HSE gives HfOsGe (space group P-62m, No. 189) (remark: not checked against measurements; the lattice has imaginary phonons at 295 K in one or more functionals) a ballistic conductance per unit area across the (0001) plane of 0.746 ×10¹⁵ S/m², a ballistic conductance per unit area across the (10-10) plane of 0.211 ×10¹⁵ S/m², a ballistic conductance per unit area across the (11-20) plane of 0.211 ×10¹⁵ S/m², a ballistic conductance per unit area across the (10-11) plane of 0.647 ×10¹⁵ S/m² and an orientation-averaged ballistic conductance per unit area of 0.453 ×10¹⁵ S/m².

r2SCAN+SOC gives Lu7Pd2Te2 (space group Imm2, No. 44) (r2SCAN structure, axes a < c < b) a ballistic conductance per unit area across the (111) plane of 0.412 ×10¹⁵ S/m².

HSE gives La3Rh4Ge4 (space group Immm) (r2SCAN structure, axes a < b < c) a ballistic conductance per unit area across the (001) plane of 0.183 ×10¹⁵ S/m², a ballistic conductance per unit area across the (100) plane of 0.373 ×10¹⁵ S/m², a ballistic conductance per unit area across the (010) plane of 0.337 ×10¹⁵ S/m², a ballistic conductance per unit area across the (110) plane of 0.352 ×10¹⁵ S/m², a ballistic conductance per unit area across the (101) plane of 0.372 ×10¹⁵ S/m² and a ballistic conductance per unit area across the (011) plane of 0.335 ×10¹⁵ S/m².

LAK gives Nb5B6 (space group Cmmm, No. 65) (with the a axis shorter than b) (remark: not checked against measurements) a ballistic conductance per unit area across the (111) plane of 0.584 ×10¹⁵ S/m² and an orientation-averaged ballistic conductance per unit area of 0.594 ×10¹⁵ S/m².